Computed values

Calculations on monoclinic NaLuMgWO6 [P2_1] (no spin) with r²SCAN yield a mass density of 7.44 g cm⁻³ and an atomization energy per atom of 6.11 eV atom⁻¹.
With r²SCAN+rVV10, we obtain for tetragonal ordered PbZr0.5Ti0.5O3 [P4mm] a net magnetic moment μ of 0.00 μ_B/atom.
With r²SCAN+U, we obtain for orthorhombic LaNiB3O7 [Cmme] a mass density of 5.19 g cm⁻³ and a decomposition energy ΔE_d (compound minus competing phases) of -26 meV/atom.
Calculations on cubic La3SbO [Pm-3m] with r²SCAN+rVV10 yield a mass density of 7.33 g cm⁻³, a decomposition energy ΔE_d (compound minus competing phases) of 104 meV/atom, an atomization energy per atom of 5.47 eV atom⁻¹ and a D(E_F) of 0.97 per eV per atom.